Calculated properties

| Crystal | Case | Theory | Remark | Result |
|---|---|---|---|---|
| inward migration of atomic boron at the (10$\bar{1}$0) surface of ruthenium | 1.4 B atoms/nm², from its most stable site on the surface to that up to 2.15 Å deep | BEEF-vdW + harmonic transition-state theory on rescaled rev-vdW-DF2 geometries and vibrations | not checked against measurements | log10 of the rate constant in s⁻¹ (200 °C) -1.7; log10 of the rate constant in s⁻¹ (300 °C) 0.9; log10 of the rate constant in s⁻¹ (400 °C) 2.6 |
| inward migration of atomic nitrogen at the (100) surface of rhodium | the most weakly bound atom of an adsorbed layer of 10.4 N atoms/nm² (6 per cell), with the others left on the surface, from its most stable site on the surface to that up to 2.15 Å deep | rev-vdW-DF2 + harmonic transition-state theory | not checked against measurements; metastable, as a structure with two adatoms bonded lies lower; a lower route may have been missed | log10 of the rate constant in s⁻¹ (200 °C) 5.9; log10 of the rate constant in s⁻¹ (300 °C) 7.2; log10 of the rate constant in s⁻¹ (400 °C) 8.0 |
| amorphous phase of Si$_{2}$N$_{2}$O | reaction Si-N + HCl → Si-Cl + H-N of one molecule with one Si-N bond, at one 1.87 Å bond picked for a low product, with the attacked Si bonded to 1 O and 3 N, and the leaving N to 3 Si at angles of 89° and 153° to the bond | transition-state theory on r2SCAN+rVV10 | not checked against measurements; a learned potential made the glass; may be several orders of magnitude too high; no tunnelling or back reaction | log10 of the rate constant in s⁻¹ (once the molecule is beside the bond, 25 °C) -10.0; log10 of the rate per bond in s⁻¹ (in equilibrium with the gas at 1 bar, 25 °C) -20.7 |
| inward migration of atomic boron at the (111) surface of molybdenum | 1.9 B atoms/nm², from its most stable site up to 2.15 Å deep to that 2.15 to 4.3 Å deep | rev-vdW-DF2 + harmonic transition-state theory | not checked against measurements; a host atom moved far off its site | log10 of the rate constant in s⁻¹ (200 °C) -10.4; log10 of the rate constant in s⁻¹ (300 °C) -6.4; log10 of the rate constant in s⁻¹ (400 °C) -3.6 |
| amorphous SiBCN with 8% H (modelled as Si28B24N54C8H10) | reaction B-C + CH3OH → B-OCH3 + H-C of one molecule with one B-C bond, at one 1.65 Å bond picked for a low transition state, with the attacked B bonded to 2 N and 1 C, and the leaving C to 3 B and 1 Si at angles of 103°, 113° and 117° to the bond | transition-state theory on r2SCAN+rVV10 | not checked against measurements; the glass is a bond-switching model; this glass's gap and easiest reactions may be those of defects; may be several orders of magnitude too high; no tunnelling or back reaction | log10 of the rate constant in s⁻¹ (once the molecule is beside the bond, 25 °C) -11.8; log10 of the rate per bond in s⁻¹ (in equilibrium with the gas at 1 bar, 25 °C) -11.8 |
| a-SiO$_{2}$ (1 OH per 6 Si, Si$_{36}$O$_{75}$H$_{6}$ supercell) | reaction Si-O + H2S → Si-SH + H-O of one molecule with one Si-O bond, at one 1.61 Å bond picked as typical, with the attacked Si bonded to 4 O, and the leaving O to 2 Si at an angle of 156° to the bond | transition-state theory on r2SCAN+rVV10 | not checked against measurements; the glass is a bond-switching model; may be several orders of magnitude too high; no tunnelling or back reaction | log10 of the rate constant in s⁻¹ (once the molecule is beside the bond, 25 °C) -27.8; log10 of the rate per bond in s⁻¹ (in equilibrium with the gas at 1 bar, 25 °C) -33.5 |
| outward N diffusion at NiAl(100) (Al-terminated) | 1.5 N atoms/nm², from its most stable site 2.15 to 4.3 Å deep to that up to 2.15 Å deep | rev-vdW-DF2 + harmonic transition-state theory | not checked against measurements; run without spin, though it may be magnetic | log10 of the rate constant in s⁻¹ (200 °C) 8.9; log10 of the rate constant in s⁻¹ (300 °C) 9.6; log10 of the rate constant in s⁻¹ (400 °C) 10.1 |
| inward diffusion of O at the Si-terminated ZrSi2(021) surface | axes c < a < b, the most weakly bound atom of an adsorbed layer of 4.9 O atoms/nm² (3 per cell), with the others left on the surface, from its most stable site on the surface to that up to 2.58 Å deep | r2SCAN+rVV10 + harmonic transition-state theory on rescaled rev-vdW-DF2 geometries and vibrations | not checked against measurements | log10 of the rate constant in s⁻¹ (200 °C) -6.9; log10 of the rate constant in s⁻¹ (300 °C) -3.5; log10 of the rate constant in s⁻¹ (400 °C) -1.0 |